DFT results

| Compound | System | Functional | Remark | Result |
|---|---|---|---|---|
| SiO2(101) surface (α-cristobalite) bearing 4.9 OH/nm² as single silanols | reaction O-Hf(NEtMe)3* → O-HfH(NEtMe)2* + MeN=CHMe (β-hydride elimination; following O-H* + Hf(NEtMe)4 → O-Hf(NEtMe)3* + HNEtMe; the grafted Hf is bonded to one O and one OH of the surface), lateral cell area of 1.63 nm² | r²SCAN+rVV10 | the saddle may be that of another motion | Bader net atomic charge on the reacting Hf atom, transition state 2.52 e; Bader net atomic charge on the reacting C atom, transition state 0.71 e; Bader net atomic charge on the reacting N atom, transition state -1.33 e; Bader net atomic charge on the reacting H atom, transition state -0.57 e |
| bare monoclinic HfO2(-111) | ligand transfer O* + BF3 → O-BF2* + F*, which hands F to a top Hf atom (originally bonded to 6 O), 1.31 nm² cell | r²SCAN+rVV10 | the saddle covers only a later part of the step | QTAIM charge of the reacting Hf atom in the transition state 2.77 e; QTAIM charge of the reacting O atom in the transition state -1.54 e; QTAIM charge of the reacting B atom in the transition state 2.49 e; QTAIM charge of the reacting F atom in the transition state -0.74 e |
| bare Ru(0001) | reaction Hf(NMe2)4 → Hf(NMe2)3* + NMe2* (Hf(NMe2)4 = tetrakis(dimethylamido)hafnium) at a full inhibitor layer of benzenethiol (bound by PhSH → C6H5* + S* + ½ H2; 1.9 per nm²), 1.57 nm² cell | r²SCAN+rVV10 | an unconfirmed saddle; the inhibitors move aside, over an unknown barrier | Bader net atomic charge of the reacting Hf at the saddle point 2.35 e; Bader net atomic charge of the reacting N at the saddle point -1.12 e |